Simulation summary

cubic Hf4Ta4MnRu7 in P-43m, #215; SevenNet-l3i5 (machine-learned potential); ΔHf -0.56 eV per atom
ScOF in Pmmn; DFT-LDA (remark: doubtful: it includes the strain energy of another functional's geometry); ΔHf -4.04 eV per atom
orthorhombic CoNiPt2 in Pmm2, #25; GGA-PBEsol; ΔHf -0.09 eV per atom
monoclinic TaNb4VC3 in Cm, #8; GGA-PBEsol; ΔHf -0.54 eV per atom
cubic MnRuFeAl in F-43m, #216; r²SCAN (remark: not the ground state; doubtful); ΔHf -0.18 eV per atom
monoclinic lithium orthovanadate in P2/c, #13; r²SCAN; ΔHf -2.53 eV per atom
AlGaSSe2 in Cc; r²SCAN; ΔHf -0.91 eV per atom
CdHg4SeTe4 in Imm2; GGA-PBEsol; ΔHf -0.19 eV per atom
L21 VCo2Si; HSE; ΔHf -0.54 eV per atom
HIrS2 in Pmn21; DFT-LDA (remark: doubtful: it includes the strain energy of another functional's geometry); ΔHf -0.43 eV per atom
NbMo3C4 in Fmm2; r²SCAN; ΔHf -0.23 eV per atom
RbHSe in P21/m; GGA-PBEsol; ΔHf -0.69 eV per atom